| Compound | Space group | Case | Functional | Remark | Volume per atom [Å³/atom] |
|---|---|---|---|---|---|
| IrNi6Au | P4/mmm | - | GGA-PBEsol | - | 11.7 |
| IrNi₄ | Immm | - | SevenNet-l3i5 (machine-learned potential) | - | 11.6 |
| Au₆InSb | Pmm2 | - | GGA-PBEsol | - | 18.4 |
| ordered Cd₀.₅Mg₀.₅S₀.₂₅Se₀.₇₅ | P3m1 | - | WC | - | 26.2 |
| MgSnSi₂O₆ | R3̄ | 25% unlike-species pairs, R3 ordering | rev-vdW-DF2 | - | 11.4 |
| double perovskite Ba2MnWO6 | Fm-3m | - | LDA+U | not the ground state | 13.3 |
| FeCo₃Pt | P2₁/m | (001)-plane biaxial strain: +1.5% | EAM (force field) | - | 11.8 |
| pyrochlore Bi₂Ir₂O₇ | - | (111)-plane biaxial strain: -0.75% | PET-OMAD-S (machine-learned potential) | - | 12.3 |